PBE gives a L10 MnGa(110) slab [#123] (5.8 Å thick layer) a work function Φ of 4.5 eV.